Simulation summary

According to vdW-DF-cx, rhombohedral Ga<sub>6</sub>InAs<sub>7</sub> (R3m) (remark: doubtful: the gap is so narrow that the bands may be crossed or inverted) has a calculated band-gap energy of 0.09 eV.

According to PET-OMat-S (machine-learned potential), orthorhombic InAu<sub>4</sub> (Imma) has an enthalpy of formation of -0.10 eV per atom.

According to r2SCAN, a two-dimensional (2D) nanosheet of Sb<sub>2</sub>Te<sub>3</sub> (diantimony tritelluride) has an average nearest-neighbor distance of 2.908 Å, a height difference Δz between the highest and lowest atoms of 6.546 Å, an a-axis length of 4.269 Å, a b-axis length of 10.73 Å and a mean first-shell distance ⟨R⟩ for the Te site of 3.089 Å.

At the LDA level, Ca2MnBr6 (R-3) shows a V/N of 27.9 Å3/atom.

At the optB86b-vdW level, hexagonal ReUB<sub>3</sub> (P6<sub>3</sub>/mmc) shows a mean density of states in a window of roughly ±0.2 eV centred on E<sub>F</sub> of 0.728 states/eV per atom.

According to r2SCAN, cubic CoCa<sub>8</sub> (Fm-3m) (-1.5% uniaxial strain parallel to [110]) has a density of 1.839 g cm⁻³, an average nearest-neighbor distance of 2.962 Å, a distance from calcium to the closest atom in its first coordination shell of 2.696 Å, a longest Ca–neighbour distance in the first coordination sphere of 3.944 Å and a ⟨ε<sub>⊥</sub>⟩ of 0.329 %.

At the PBEsol level, cubic Sn<sub>2</sub>HfSrO<sub>6</sub> (F-43m) (remark: doubtful) shows a m<sub>e</sub>* of 0.35 m_0.

According to r2SCAN, W3Mo2N5 (Cm) (-0.5% biaxial strain in the (001) plane) has a longest N–neighbour distance in the first coordination sphere of 2.251 Å and an ε<sub>zz</sub> (z normal to the (001) plane) of 0.483 %.

At the PBEsol level, trigonal BeMg<sub>5</sub>S<sub>3</sub>Se<sub>3</sub> (P3m1) shows a V/N of 22.8 Å3/atom.

At the PBEsol level, TiIr (Pm-3m) (remark: doubtful: two programs disagree under PBEsol) shows a RI at 589 nm of 3.487 and an extinction coefficient κ (λ = 193 nm) of 2.356.

At the HSE06 level, cubic MnMg<sub>6</sub>O<sub>8</sub> (Fm-3m) shows a calculated band-gap energy of 4.17 eV.

At the r2SCAN level, hexagonal Gd<sub>3</sub>O (P6<sub>3</sub>22) shows an enthalpy of formation of -1.51 eV per atom.

According to PET-OMAD-S (machine-learned potential), La3SnN2 (I4/mmm) (at 1 GPa) has a V/N of 23.9 Å3/atom.

According to LAK, rhombohedral NiBaSe<sub>2</sub>O<sub>8</sub> (R-3) has a V/N of 13.8 Å3/atom.

At the r2SCAN-L level, Hf3Zr3Ru4Ir2 (P4/mmm) shows a calculated band-gap energy of 0.00 eV.

According to r2SCAN, hexagonal RuTi<sub>6</sub>TeSe (P-6) (keeping the Zr<sub>6</sub>RuTeSe lattice) has a calculated band-gap energy of 0.00 eV.

At the HSE06 level, monoclinic Ni<sub>4</sub>Fe<sub>2</sub>SeS<sub>3</sub> (Cm) (remark: doubtful: the run may have ended in a false, metastable or unconverged electronic or spin state) shows a calculated band-gap energy of 0.00 eV.

At the PET-OMat-S (machine-learned potential) level, InB5P3Sb3 (P3m1) (remark: without LO-TO splitting) shows a highest optical phonon frequency at Γ of 762 1/cm.

At the PBEsol level, TiSiC2 (P63mc) shows a calculated minimum direct band gap of 1.166 eV.

According to SCAN, Ru2CuAl3 (P4/mmm) has a mean density of states in a window of roughly ±0.2 eV centred on E<sub>F</sub> of 0.279 states/eV per atom.

According to HISS, orthorhombic Cr<sub>2</sub>Nb<sub>2</sub>CN<sub>2</sub> (Imm2) has a calculated band-gap energy of 0.00 eV.

According to HSE06, hexagonal CuPdCo<sub>4</sub> (P-6) has a net spin moment of 1.37 μB/atom.

According to PBEsol, rhombohedral Fe<sub>3</sub>VZr<sub>2</sub> (R-3m) (120-degree spin ordering) has an a-axis length of 5.073 Å, a lattice parameter c of 11.20 Å, a density of 8.001 g cm⁻³ and an average nearest-neighbor distance of 2.493 Å.

At the PBEsol+DMFT level, tetragonal FeGe<sub>2</sub> (iron digermanide) (I4/mcm) (+1.5% uniaxial strain parallel to [001]) shows a highest long-lived on-site d-electron moment in the paramagnetic (PM) phase of 0.909 μB, an instantaneous d-shell moment (maximum over sites) of 1.896 μB and a quasiparticle mass enhancement of 2.492.